Computed values

When FeO (C2/c) is calculated with r2SCAN+U, the average partial charge on iron by Bader partitioning is 1.42 e and the average partial charge on oxygen by Bader partitioning is -1.42 e.